With r2SCAN+rVV10, we obtain for Th5PSe4 (I4/mmm) a small-sphere absorption in water over the 400–700 nm range of 37 μm²/μm³ and a small-sphere absorption in water over the 700–1350 nm range of 4.4 μm²/μm³.
With r2SCAN+rVV10, we obtain for Au2SiTe4 (I-42m) a small-sphere absorption in water over the 400–700 nm range of 13 μm²/μm³ and a small-sphere absorption in water over the 700–1350 nm range of 15 μm²/μm³.
With r2SCAN+rVV10, we obtain for BaZnAl (Cmcm) a small-sphere absorption in water over the 400–700 nm range of 20 μm²/μm³ and a small-sphere absorption in water over the 700–1350 nm range of 7.4 μm²/μm³.
Calculations on Ag2SnSe2 (R-3m) with DFT (r2SCAN) yield a small-sphere absorption in water over the 400–700 nm range of 7.6 μm²/μm³ and a small-sphere absorption in water over the 700–1350 nm range of 3.3 μm²/μm³.
Calculations on Ca2AgIn3 (Pmm2) with DFT (r2SCAN) yield a small-sphere absorption in water over the 400–700 nm range of 22 μm²/μm³ and a small-sphere absorption in water over the 700–1350 nm range of 3.4 μm²/μm³.
With DFT (r2SCAN), we obtain for Sr2SbO2Se2 (C2/m) a small-sphere absorption in water over the 400–700 nm range of 7.4 μm²/μm³ and a small-sphere absorption in water over the 700–1350 nm range of 3.6 μm²/μm³.
Calculations on Nb12RhAu3 (Pmmm) with DFT (r2SCAN) yield a small-sphere absorption in water over the 400–700 nm range of 10 μm²/μm³ and a small-sphere absorption in water over the 700–1350 nm range of 3.0 μm²/μm³.
With DFT (r2SCAN), we obtain for InHf4N2S (P-6m2) a small-sphere absorption in water over the 400–700 nm range of 16 μm²/μm³ and a small-sphere absorption in water over the 700–1350 nm range of 5.8 μm²/μm³.
Calculations on ScNiRhCu (Pmmm) with DFT (r2SCAN) yield a small-sphere absorption in water over the 400–700 nm range of 10 μm²/μm³ and a small-sphere absorption in water over the 700–1350 nm range of 4.0 μm²/μm³.
With DFT (r2SCAN), we obtain for La5In (P-62m) a small-sphere absorption in water over the 400–700 nm range of 13 μm²/μm³ and a small-sphere absorption in water over the 700–1350 nm range of 3.3 μm²/μm³.
Calculations on NbV2Ga2 (C2/m) with DFT (r2SCAN) yield a small-sphere absorption in water over the 400–700 nm range of 11 μm²/μm³ and a small-sphere absorption in water over the 700–1350 nm range of 4.1 μm²/μm³.
Calculations on Mg4Ag5 (Immm) with DFT (r2SCAN) yield a small-sphere absorption in water over the 400–700 nm range of 17 μm²/μm³ and a small-sphere absorption in water over the 700–1350 nm range of 2.0 μm²/μm³.
With DFT (r2SCAN), we obtain for Hf3GeC (Cmcm) a small-sphere absorption in water over the 400–700 nm range of 14 μm²/μm³ and a small-sphere absorption in water over the 700–1350 nm range of 7.1 μm²/μm³.
With DFT (r2SCAN), we obtain for YNiPb (Pnma) a small-sphere absorption in water over the 400–700 nm range of 15 μm²/μm³ and a small-sphere absorption in water over the 700–1350 nm range of 6.7 μm²/μm³.
With DFT (r2SCAN), we obtain for Ca2Pd3Ga4Sn (P-4m2) a small-sphere absorption in water over the 400–700 nm range of 25 μm²/μm³ and a small-sphere absorption in water over the 700–1350 nm range of 4.4 μm²/μm³.
Calculations on Sc2ZnP (Amm2) with DFT (r2SCAN) yield a small-sphere absorption in water over the 400–700 nm range of 14 μm²/μm³ and a small-sphere absorption in water over the 700–1350 nm range of 10 μm²/μm³.
Calculations on Nb3W2Mo (Cmmm) with DFT (r2SCAN) yield a small-sphere absorption in water over the 400–700 nm range of 12 μm²/μm³ and a small-sphere absorption in water over the 700–1350 nm range of 3.9 μm²/μm³.
With r2SCAN+rVV10, we obtain for KCuZrTe2Se (Cmcm) a small-sphere absorption in water over the 400–700 nm range of 15 μm²/μm³ and a small-sphere absorption in water over the 700–1350 nm range of 3.3 μm²/μm³.
With DFT (r2SCAN), we obtain for Y2Ru3RhSi4 (P-4m2) a small-sphere absorption in water over the 400–700 nm range of 19 μm²/μm³ and a small-sphere absorption in water over the 700–1350 nm range of 7.4 μm²/μm³.
With DFT (r2SCAN), we obtain for HfFeGe (I4/mmm) a small-sphere absorption in water over the 400–700 nm range of 16 μm²/μm³ and a small-sphere absorption in water over the 700–1350 nm range of 6.2 μm²/μm³.
With r2SCAN+rVV10, we obtain for Ag2CuSnSe3S (Cm) a small-sphere absorption in water over the 400–700 nm range of 11 μm²/μm³ and a small-sphere absorption in water over the 700–1350 nm range of 12 μm²/μm³.
Calculations on YZrCu (Cmcm) with DFT (r2SCAN) yield a small-sphere absorption in water over the 400–700 nm range of 18 μm²/μm³ and a small-sphere absorption in water over the 700–1350 nm range of 5.7 μm²/μm³.
With DFT (r2SCAN), we obtain for Cu2TiSn (P63/mmc) a small-sphere absorption in water over the 400–700 nm range of 12 μm²/μm³ and a small-sphere absorption in water over the 700–1350 nm range of 3.7 μm²/μm³.
With DFT (r2SCAN), we obtain for MgCu4 (I4/m) a small-sphere absorption in water over the 400–700 nm range of 31 μm²/μm³ and a small-sphere absorption in water over the 700–1350 nm range of 0.95 μm²/μm³.
Calculations on LaTe (P63/mmc) with r2SCAN+rVV10 yield a small-sphere absorption in water over the 400–700 nm range of 13 μm²/μm³ and a small-sphere absorption in water over the 700–1350 nm range of 11 μm²/μm³.
With DFT (r2SCAN), we obtain for NiTi3S6 (R-3) a small-sphere absorption in water over the 400–700 nm range of 15 μm²/μm³ and a small-sphere absorption in water over the 700–1350 nm range of 6.9 μm²/μm³.
With DFT (r2SCAN), we obtain for La5Sn3P (P6_3/mcm) a small-sphere absorption in water over the 400–700 nm range of 15 μm²/μm³ and a small-sphere absorption in water over the 700–1350 nm range of 5.8 μm²/μm³.
Calculations on HfZr4Ru (C2/m) with DFT (r2SCAN) yield a small-sphere absorption in water over the 400–700 nm range of 12 μm²/μm³ and a small-sphere absorption in water over the 700–1350 nm range of 4.4 μm²/μm³.
Calculations on SrNi2Al3 (Cmcm) with DFT (r2SCAN) yield a small-sphere absorption in water over the 400–700 nm range of 17 μm²/μm³ and a small-sphere absorption in water over the 700–1350 nm range of 7.5 μm²/μm³.
With DFT (r2SCAN), we obtain for La3Ir3Sb4 (I-43d) a small-sphere absorption in water over the 400–700 nm range of 14 μm²/μm³ and a small-sphere absorption in water over the 700–1350 nm range of 8.1 μm²/μm³.
With DFT (r2SCAN), we obtain for RhPdGa (I4mm) a small-sphere absorption in water over the 400–700 nm range of 20 μm²/μm³ and a small-sphere absorption in water over the 700–1350 nm range of 4.8 μm²/μm³.
With DFT (r2SCAN), we obtain for Y3Zn (Immm) a small-sphere absorption in water over the 400–700 nm range of 19 μm²/μm³ and a small-sphere absorption in water over the 700–1350 nm range of 7.4 μm²/μm³.